At the r2SCAN+rVV10 level, a (101̄1)-oriented surface of CaAs₂O₆ (P3̄1m) shows an E_surf of 1.03 J m⁻². According to r2SCAN+U+rVV10, a (001)-oriented surface of NaNi₂ScO₆ (C2/m) (nonmagnetic calculation) has an E_surf of 0.48 J m⁻².